DFT results

ZnSiN2 (R3m) (-0.5% biaxial strain in the (10-10) plane) was studied in BLYP+D3(BJ), where its computed lowest direct band-gap energy E_dir equals 0.854 eV.